[DFT-HSE06] C on Ga's site with added H near the interface of Al2O3 on GaN(0001), distance from interface 1 1.3 Å, within GaN, (0001) Ga-face in contact with Al2O3 (remark: one site in one model; a metastable level; the passivant doesn't stay bonded at the defect; its depth differs with its charge; this method missed its lab check): E(+2/+1) − EV, with EV of GaN = 2.37 eV